With MACE-MPA-0 (machine-learned potential), we obtain for TiRh5 [Cmmm] (remark: without LO-TO splitting) an ω<sub>max</sub>(Γ) of 210 cm^-1.